1. K3NbO4 (I4/mmm): Hartree-Fock calculated band-gap energy 10.08 eV